DFT results

Task: estimate the HISS result for the (10-10) surface of Y6AlTe2 (P-62m) (7.1 Å film).
Answer: work function Φ 2.9 eV

Task: estimate the GGA-PBEsol result for the rocksalt SrS (001) surface (9.0-Å-thick slab).
Answer: ionization potential (IP) 4.6 eV

Q: What does GGA-PBEsol give for the YTlSSe (11-20) surface (P6₃mc) (6.0-Å-thick slab)?
A: The surface formation energy is 0.7 J m⁻².

Q: What does HSE06 hybrid DFT give for MgMn5Se6 (P-62m)?
A: The maximum local spin moment is 4.551 μ_B.

Task: estimate the GGA-PBEsol result for Al substituting for Si (site 3 of 3) in Sn3Si5Ge8 (I-4) (1 in 10) (remark: doubtful: it relaxed to a cell whose proportions differ from the given one's by over 8%).
Answer: theoretical largest gap near EF 0.265 eV and theoretical electronic gap between occupied and empty levels 0.000 eV

Q: What does HSE06 hybrid DFT give for silver on the magnesium site (AgMg) in Mg₂Sn₂P₃As (C2) (substitution level 1/12)?
A: The substitutional energy is 2.5 eV.

Q: What does GGA-PBEsol give for strontium on the rubidium site (SrRb) in vacancy-ordered double perovskite Rb₂SnCl₆ (substitution level 1/8)?
A: The unit-cell edge length a is 10.14 angstrom and the relative change in mean atomic volume is 1.548 %.

Task: estimate the HSE12s result for TiNb₂Ge (Cmcm).
Answer: D(E) averaged from about 0.4 eV below to about 0.4 eV above EF 0.569 states/eV per atom and enthalpy of mixing ΔH_mix from the Cmcm end members Ti₃Ge and Nb₃Ge 62.15 meV per atom

Task: estimate the HSE06 hybrid DFT result for tellurium on the selenium site (Te_Se) in K₂AgVSe₄ (Fddd) (substitution level 1/16).
Answer: theoretical largest gap near EF 1.916 eV and theoretical electronic gap between occupied and empty levels 1.916 eV

Q: What does GGA-PBEsol give for germanium on the arsenic site (GeAs) in SrPdCuAsSb (Cmme) (substitution level 1/6)?
A: The unit-cell edge length a is 6.377 angstrom, the b lattice parameter is 6.323 angstrom, the lattice constant c is 10.15 angstrom, the mean dopant-site bond length (CN = 4) is 2.500 angstrom and the relative change in mean atomic volume is -0.129 %.

Task: estimate the v2-sregTM result for the TaVRuAl (110) surface (F-43m) (6.6-Å-thick slab).
Answer: work function Φ 4.7 eV

Task: estimate the HSE06 hybrid DFT result for the Pt₂Pd₃Cu (110) surface (P4/mmm) (7.8-Å-thick slab).
Answer: D(E) averaged from about 0.2 eV below to about 0.2 eV above EF 0.656 states/eV per atom

Task: estimate the HSE06 hybrid DFT result for the BaCu₂Al (10-10) surface (R-3m) (12.3-Å-thick slab) (remark: doubtful: it includes the strain energy of another functional's geometry).
Answer: surface formation energy 1.0 J m⁻²

Q: What does r2SCAN+D3(BJ)-ATM give for the (100) surface of AlBiO4 (Cmmm) (13.0 Å film)?
A: The work function Φ is 7.4 eV.

Q: What does HSE06 hybrid DFT give for the (010) surface of Ag2CdSiSeTe3 (Cm) (8.8 Å film)?
A: The theoretical electronic band gap is 1.6 eV.

Task: estimate the HSE06 hybrid DFT result for a neutral lanthanum vacancy defect (VLa) in LaRu₂GeSi (I4mm) (supercell of 25 atoms).
Answer: D(E) averaged from about 0.4 eV below to about 0.4 eV above EF 0.339 states/eV per atom